DFT results

According to hybrid DFT (HSE06), MoPt₂Se₄STe [Cm, monoclinic] has a computed bandgap energy of 0.00 eV.